cubic barium metastannate (space group Pm-3m) by r2SCAN -> O rms displacement ⟨u²⟩^(1/2) per Cartesian component at 0 K 6.1 pm, O rms displacement ⟨u²⟩^(1/2) per Cartesian component at 300 K 9.2 pm, Sn rms displacement ⟨u²⟩^(1/2) per Cartesian component at 0 K 2.8 pm, Sn rms displacement ⟨u²⟩^(1/2) per Cartesian component at 300 K 5.0 pm, Ba rms displacement ⟨u²⟩^(1/2) per Cartesian component at 0 K 3.5 pm, Ba rms displacement ⟨u²⟩^(1/2) per Cartesian component at 300 K 7.3 pm
cuprite dicopper oxide by r2SCAN -> O rms displacement ⟨u²⟩^(1/2) per Cartesian component at 0 K 6.3 pm, O rms displacement ⟨u²⟩^(1/2) per Cartesian component at 300 K 19.6 pm, Cu rms displacement ⟨u²⟩^(1/2) per Cartesian component at 0 K 5.9 pm, Cu rms displacement ⟨u²⟩^(1/2) per Cartesian component at 300 K 19.4 pm
bromellite (beryllium monoxide) by r2SCAN -> Be rms displacement ⟨u²⟩^(1/2) per Cartesian component at 0 K 5.6 pm, Be rms displacement ⟨u²⟩^(1/2) per Cartesian component at 300 K 6.3 pm, O rms displacement ⟨u²⟩^(1/2) per Cartesian component at 0 K 4.6 pm, O rms displacement ⟨u²⟩^(1/2) per Cartesian component at 300 K 5.5 pm
Ba<sub>4</sub>Zr<sub>3</sub>TiO<sub>12</sub> (space group I4mm) by r2SCAN -> O rms displacement ⟨u²⟩^(1/2) per Cartesian component at 0 K 6.2 pm, O rms displacement ⟨u²⟩^(1/2) per Cartesian component at 300 K 9.4 pm, Ti rms displacement ⟨u²⟩^(1/2) per Cartesian component at 0 K 4.2 pm, Ti rms displacement ⟨u²⟩^(1/2) per Cartesian component at 300 K 7.8 pm, Zr rms displacement ⟨u²⟩^(1/2) per Cartesian component at 0 K 3.2 pm, Zr rms displacement ⟨u²⟩^(1/2) per Cartesian component at 300 K 5.9 pm
alpha-tin(II) selenide by r2SCAN -> Se rms displacement ⟨u²⟩^(1/2) per Cartesian component at 0 K 4.7 pm, Se rms displacement ⟨u²⟩^(1/2) per Cartesian component at 300 K 12.2 pm, Sn rms displacement ⟨u²⟩^(1/2) per Cartesian component at 0 K 4.6 pm, Sn rms displacement ⟨u²⟩^(1/2) per Cartesian component at 300 K 13.3 pm
luzonite Ga3AlAs4 (space group P-43m) by r2SCAN -> Al rms displacement ⟨u²⟩^(1/2) per Cartesian component at 0 K 5.1 pm, Al rms displacement ⟨u²⟩^(1/2) per Cartesian component at 300 K 8.9 pm, Ga rms displacement ⟨u²⟩^(1/2) per Cartesian component at 0 K 4.2 pm, Ga rms displacement ⟨u²⟩^(1/2) per Cartesian component at 300 K 8.9 pm, As rms displacement ⟨u²⟩^(1/2) per Cartesian component at 0 K 4.0 pm, As rms displacement ⟨u²⟩^(1/2) per Cartesian component at 300 K 8.2 pm
chalcopyrite InAlAs<sub>2</sub> by r2SCAN -> Al rms displacement ⟨u²⟩^(1/2) per Cartesian component at 0 K 5.2 pm, Al rms displacement ⟨u²⟩^(1/2) per Cartesian component at 300 K 9.5 pm, As rms displacement ⟨u²⟩^(1/2) per Cartesian component at 0 K 4.1 pm, As rms displacement ⟨u²⟩^(1/2) per Cartesian component at 300 K 9.2 pm, In rms displacement ⟨u²⟩^(1/2) per Cartesian component at 0 K 4.1 pm, In rms displacement ⟨u²⟩^(1/2) per Cartesian component at 300 K 10.3 pm
HfZr3O8 (space group P1) by r2SCAN -> O rms displacement ⟨u²⟩^(1/2) per Cartesian component at 0 K 5.3 pm, O rms displacement ⟨u²⟩^(1/2) per Cartesian component at 300 K 7.1 pm, Zr rms displacement ⟨u²⟩^(1/2) per Cartesian component at 0 K 3.2 pm, Zr rms displacement ⟨u²⟩^(1/2) per Cartesian component at 300 K 5.7 pm, Hf rms displacement ⟨u²⟩^(1/2) per Cartesian component at 0 K 2.7 pm, Hf rms displacement ⟨u²⟩^(1/2) per Cartesian component at 300 K 5.5 pm
La<sub>3</sub>CuSiSe<sub>7</sub> (space group P6<sub>3</sub>) by r2SCAN -> La rms displacement ⟨u²⟩^(1/2) per Cartesian component at 0 K 3.7 pm, La rms displacement ⟨u²⟩^(1/2) per Cartesian component at 300 K 8.9 pm
BaSrMgTeO<sub>6</sub> (space group F-43m) by r2SCAN -> Te rms displacement ⟨u²⟩^(1/2) per Cartesian component at 0 K 2.7 pm, Te rms displacement ⟨u²⟩^(1/2) per Cartesian component at 300 K 5.0 pm, Ba rms displacement ⟨u²⟩^(1/2) per Cartesian component at 0 K 3.3 pm, Ba rms displacement ⟨u²⟩^(1/2) per Cartesian component at 300 K 6.7 pm
In<sub>3</sub>AlSb<sub>4</sub> (space group I-42m) by r2SCAN -> Al rms displacement ⟨u²⟩^(1/2) per Cartesian component at 0 K 5.5 pm, Al rms displacement ⟨u²⟩^(1/2) per Cartesian component at 300 K 11.3 pm, In rms displacement ⟨u²⟩^(1/2) per Cartesian component at 0 K 4.3 pm, In rms displacement ⟨u²⟩^(1/2) per Cartesian component at 300 K 12.2 pm, Sb rms displacement ⟨u²⟩^(1/2) per Cartesian component at 0 K 4.0 pm, Sb rms displacement ⟨u²⟩^(1/2) per Cartesian component at 300 K 11.0 pm
α-beryllium dibromide by r2SCAN -> Be rms displacement ⟨u²⟩^(1/2) per Cartesian component at 0 K 7.5 pm, Be rms displacement ⟨u²⟩^(1/2) per Cartesian component at 300 K 16.7 pm, Br rms displacement ⟨u²⟩^(1/2) per Cartesian component at 0 K 5.4 pm, Br rms displacement ⟨u²⟩^(1/2) per Cartesian component at 300 K 17.7 pm
BaCuScTe3 (space group Cmcm) by r2SCAN -> Sc rms displacement ⟨u²⟩^(1/2) per Cartesian component at 0 K 5.1 pm, Sc rms displacement ⟨u²⟩^(1/2) per Cartesian component at 300 K 10.9 pm, Cu rms displacement ⟨u²⟩^(1/2) per Cartesian component at 0 K 5.4 pm, Cu rms displacement ⟨u²⟩^(1/2) per Cartesian component at 300 K 13.5 pm, Te rms displacement ⟨u²⟩^(1/2) per Cartesian component at 0 K 3.9 pm, Te rms displacement ⟨u²⟩^(1/2) per Cartesian component at 300 K 10.1 pm
GaAl<sub>4</sub>Sb<sub>5</sub> (space group Imm2) by r2SCAN -> Al rms displacement ⟨u²⟩^(1/2) per Cartesian component at 0 K 5.4 pm, Al rms displacement ⟨u²⟩^(1/2) per Cartesian component at 300 K 10.6 pm, Ga rms displacement ⟨u²⟩^(1/2) per Cartesian component at 0 K 4.5 pm, Ga rms displacement ⟨u²⟩^(1/2) per Cartesian component at 300 K 10.7 pm, Sb rms displacement ⟨u²⟩^(1/2) per Cartesian component at 0 K 3.9 pm, Sb rms displacement ⟨u²⟩^(1/2) per Cartesian component at 300 K 9.9 pm
MgHgSi2P4 (space group I-4) by r2SCAN -> Mg rms displacement ⟨u²⟩^(1/2) per Cartesian component at 0 K 6.0 pm, Mg rms displacement ⟨u²⟩^(1/2) per Cartesian component at 300 K 10.6 pm, Si rms displacement ⟨u²⟩^(1/2) per Cartesian component at 0 K 4.8 pm, Si rms displacement ⟨u²⟩^(1/2) per Cartesian component at 300 K 8.1 pm, P rms displacement ⟨u²⟩^(1/2) per Cartesian component at 0 K 4.9 pm, P rms displacement ⟨u²⟩^(1/2) per Cartesian component at 300 K 8.6 pm
YCuSnS3 (space group P21/m) by r2SCAN -> Sn rms displacement ⟨u²⟩^(1/2) per Cartesian component at 0 K 4.5 pm, Sn rms displacement ⟨u²⟩^(1/2) per Cartesian component at 300 K 12.5 pm
stannite-type Cu<sub>2</sub>HgGeS<sub>4</sub> by r2SCAN -> Hg rms displacement ⟨u²⟩^(1/2) per Cartesian component at 0 K 4.4 pm, Hg rms displacement ⟨u²⟩^(1/2) per Cartesian component at 300 K 14.2 pm
wurtz-stannite Ag<sub>2</sub>CdGeS<sub>4</sub> by r2SCAN -> Cd rms displacement ⟨u²⟩^(1/2) per Cartesian component at 0 K 4.9 pm, Cd rms displacement ⟨u²⟩^(1/2) per Cartesian component at 300 K 14.4 pm
rubidium tetracyanoborate (RbBC<sub>4</sub>N<sub>4</sub>) (space group I4<sub>1</sub>/a) by r2SCAN (remark: The slope is steeper than 3 meV/K, far beyond any that we have tested, so it's doubtful) -> B rms displacement ⟨u²⟩^(1/2) per Cartesian component at 0 K 6.9 pm, B rms displacement ⟨u²⟩^(1/2) per Cartesian component at 300 K 15.8 pm, C rms displacement ⟨u²⟩^(1/2) per Cartesian component at 0 K 7.6 pm, C rms displacement ⟨u²⟩^(1/2) per Cartesian component at 300 K 16.9 pm, N rms displacement ⟨u²⟩^(1/2) per Cartesian component at 0 K 9.1 pm, N rms displacement ⟨u²⟩^(1/2) per Cartesian component at 300 K 20.4 pm
CuAu-ordered GaAlAs<sub>2</sub> by r2SCAN -> Al rms displacement ⟨u²⟩^(1/2) per Cartesian component at 0 K 5.1 pm, Al rms displacement ⟨u²⟩^(1/2) per Cartesian component at 300 K 8.9 pm, Ga rms displacement ⟨u²⟩^(1/2) per Cartesian component at 0 K 4.3 pm, Ga rms displacement ⟨u²⟩^(1/2) per Cartesian component at 300 K 9.0 pm, As rms displacement ⟨u²⟩^(1/2) per Cartesian component at 0 K 4.0 pm, As rms displacement ⟨u²⟩^(1/2) per Cartesian component at 300 K 8.3 pm
chalcopyrite copper thiogallate by r2SCAN -> S rms displacement ⟨u²⟩^(1/2) per Cartesian component at 0 K 4.8 pm, S rms displacement ⟨u²⟩^(1/2) per Cartesian component at 300 K 8.6 pm, Cu rms displacement ⟨u²⟩^(1/2) per Cartesian component at 0 K 5.2 pm, Cu rms displacement ⟨u²⟩^(1/2) per Cartesian component at 300 K 11.6 pm, Ga rms displacement ⟨u²⟩^(1/2) per Cartesian component at 0 K 4.2 pm, Ga rms displacement ⟨u²⟩^(1/2) per Cartesian component at 300 K 8.8 pm
wurtz-stannite CZSiS by r2SCAN -> Si rms displacement ⟨u²⟩^(1/2) per Cartesian component at 0 K 4.7 pm, Si rms displacement ⟨u²⟩^(1/2) per Cartesian component at 300 K 7.9 pm, S rms displacement ⟨u²⟩^(1/2) per Cartesian component at 0 K 4.8 pm, S rms displacement ⟨u²⟩^(1/2) per Cartesian component at 300 K 8.6 pm, Cu rms displacement ⟨u²⟩^(1/2) per Cartesian component at 0 K 5.2 pm, Cu rms displacement ⟨u²⟩^(1/2) per Cartesian component at 300 K 11.4 pm
BeAs2 (space group C2/c) by r2SCAN -> Be rms displacement ⟨u²⟩^(1/2) per Cartesian component at 0 K 6.6 pm, Be rms displacement ⟨u²⟩^(1/2) per Cartesian component at 300 K 9.0 pm, As rms displacement ⟨u²⟩^(1/2) per Cartesian component at 0 K 3.9 pm, As rms displacement ⟨u²⟩^(1/2) per Cartesian component at 300 K 7.7 pm
tribarium silicate (Ba<sub>3</sub>SiO<sub>5</sub>) (space group I4/mcm) by r2SCAN -> O rms displacement ⟨u²⟩^(1/2) per Cartesian component at 0 K 6.7 pm, O rms displacement ⟨u²⟩^(1/2) per Cartesian component at 300 K 11.8 pm, Si rms displacement ⟨u²⟩^(1/2) per Cartesian component at 0 K 4.3 pm, Si rms displacement ⟨u²⟩^(1/2) per Cartesian component at 300 K 7.6 pm, Ba rms displacement ⟨u²⟩^(1/2) per Cartesian component at 0 K 3.8 pm, Ba rms displacement ⟨u²⟩^(1/2) per Cartesian component at 300 K 9.3 pm
barium metaantimonate (BaSb<sub>2</sub>O<sub>6</sub>) (space group P-31m) by r2SCAN -> O rms displacement ⟨u²⟩^(1/2) per Cartesian component at 0 K 5.7 pm, O rms displacement ⟨u²⟩^(1/2) per Cartesian component at 300 K 9.5 pm, Sb rms displacement ⟨u²⟩^(1/2) per Cartesian component at 0 K 3.1 pm, Sb rms displacement ⟨u²⟩^(1/2) per Cartesian component at 300 K 7.2 pm, Ba rms displacement ⟨u²⟩^(1/2) per Cartesian component at 0 K 3.9 pm, Ba rms displacement ⟨u²⟩^(1/2) per Cartesian component at 300 K 9.5 pm
InGe2TaO8 (space group I-4m2) by r2SCAN -> O rms displacement ⟨u²⟩^(1/2) per Cartesian component at 0 K 5.5 pm, O rms displacement ⟨u²⟩^(1/2) per Cartesian component at 300 K 7.9 pm, Ge rms displacement ⟨u²⟩^(1/2) per Cartesian component at 0 K 3.3 pm, Ge rms displacement ⟨u²⟩^(1/2) per Cartesian component at 300 K 5.6 pm, In rms displacement ⟨u²⟩^(1/2) per Cartesian component at 0 K 3.1 pm, In rms displacement ⟨u²⟩^(1/2) per Cartesian component at 300 K 6.0 pm
BaSr<sub>3</sub>Ti<sub>4</sub>O<sub>12</sub> (space group I4mm) by r2SCAN -> Ba rms displacement ⟨u²⟩^(1/2) per Cartesian component at 0 K 3.2 pm, Ba rms displacement ⟨u²⟩^(1/2) per Cartesian component at 300 K 6.7 pm
MgHg<sub>2</sub>CdSe<sub>4</sub> (space group I-42m) by r2SCAN -> Hg rms displacement ⟨u²⟩^(1/2) per Cartesian component at 0 K 4.9 pm, Hg rms displacement ⟨u²⟩^(1/2) per Cartesian component at 300 K 19.5 pm
copper(I) tetrathiophosphate (Cu<sub>3</sub>PS<sub>4</sub>) (space group Pmn2<sub>1</sub>) by r2SCAN -> P rms displacement ⟨u²⟩^(1/2) per Cartesian component at 0 K 4.5 pm, P rms displacement ⟨u²⟩^(1/2) per Cartesian component at 300 K 7.6 pm, S rms displacement ⟨u²⟩^(1/2) per Cartesian component at 0 K 4.9 pm, S rms displacement ⟨u²⟩^(1/2) per Cartesian component at 300 K 8.6 pm, Cu rms displacement ⟨u²⟩^(1/2) per Cartesian component at 0 K 5.2 pm, Cu rms displacement ⟨u²⟩^(1/2) per Cartesian component at 300 K 11.5 pm
Li<sub>7</sub>NbO<sub>6</sub> (space group R3) by r2SCAN -> Li rms displacement ⟨u²⟩^(1/2) per Cartesian component at 0 K 8.0 pm, Li rms displacement ⟨u²⟩^(1/2) per Cartesian component at 300 K 10.5 pm, O rms displacement ⟨u²⟩^(1/2) per Cartesian component at 0 K 5.6 pm, O rms displacement ⟨u²⟩^(1/2) per Cartesian component at 300 K 7.9 pm, Nb rms displacement ⟨u²⟩^(1/2) per Cartesian component at 0 K 3.3 pm, Nb rms displacement ⟨u²⟩^(1/2) per Cartesian component at 300 K 6.2 pm
InGa<sub>7</sub>N<sub>8</sub> (space group Cm) by r2SCAN -> N rms displacement ⟨u²⟩^(1/2) per Cartesian component at 0 K 4.9 pm, N rms displacement ⟨u²⟩^(1/2) per Cartesian component at 300 K 6.3 pm, Ga rms displacement ⟨u²⟩^(1/2) per Cartesian component at 0 K 3.5 pm, Ga rms displacement ⟨u²⟩^(1/2) per Cartesian component at 300 K 5.9 pm, In rms displacement ⟨u²⟩^(1/2) per Cartesian component at 0 K 3.2 pm, In rms displacement ⟨u²⟩^(1/2) per Cartesian component at 300 K 6.2 pm
Mg<sub>6</sub>SeS<sub>5</sub> (space group C2/m) by r2SCAN -> Mg rms displacement ⟨u²⟩^(1/2) per Cartesian component at 0 K 6.0 pm, Mg rms displacement ⟨u²⟩^(1/2) per Cartesian component at 300 K 9.7 pm, S rms displacement ⟨u²⟩^(1/2) per Cartesian component at 0 K 5.1 pm, S rms displacement ⟨u²⟩^(1/2) per Cartesian component at 300 K 8.2 pm, Se rms displacement ⟨u²⟩^(1/2) per Cartesian component at 0 K 4.1 pm, Se rms displacement ⟨u²⟩^(1/2) per Cartesian component at 300 K 8.0 pm